Calculated properties

r2SCAN meta-GGA gives Sn substituting for Ni at the Σ3 (112)[1-10] symmetric tilt grain boundary in CsCl-type NiAl (one solute atom per 0.80 nm²) (remark: not checked against measurements) a segregation energy from a substitutional site in bulk NiAl (negative if bound) (most stable site) of -0.76 eV.